Simulation summary

Within rev-vdW-DF2, the band of the O-H stretch of hydrogen-bonded OH bonded to Si (one mode per cell) at the reacting site after the step O-H* + HfCp(NMe2)3 → O-Hf(NMe2)3* + CpH on SiO2(101) (α-cristobalite, 4.9 single silanols/nm²) (1.6 nm² supercell) (remark: the product may have lower forms) is found to have a d_avg of the bonds involved in the stretching mode of 1.042 Å.
Within rev-vdW-DF2, the band of the antisymmetric N-H stretch of NH2 bonded to Mo (mixed with the antisymmetric N-H stretch of weakly hydrogen-bonded NH2 bonded to Si; one mode per cell) at the reacting site after the step N-MoF5* + NH3 → N-MoF4(NH2)* + HF (earlier: MoF6 binds at N-H and loses F as HF; one surface proton had also moved) on β-Si3N4(0001) with surface densities of 6.0 nm⁻² for NH2 and 6.0 nm⁻² for NH (1.5 nm² supercell) (remark: the product may have lower forms) is found to have a d_avg of the bonds involved in the stretching mode of 1.021 Å.
The band of the O-H stretch of weakly hydrogen-bonded OH bonded to two Hf (one mode per cell) at the reacting site after the step O-H* + O-HfCl3* → (O)2HfCl2* + HCl (earlier: HfCl4 binds at O-H and loses Cl as HCl) on amorphous HfO2 surface with 6.7 OH groups per nm² (1.2 nm² supercell) was studied in r2SCAN+rVV10 (remark: one small patch, and a learned potential made the glass; the product may have lower forms), where its d_avg of the bonds involved in the stretching mode equals 0.971 Å, its longitudinal interatomic force constant (Cartesian IFC) of the bond equals 45.1 eV/Å² and its H···Cl hydrogen-bond length equals 2.56 Å.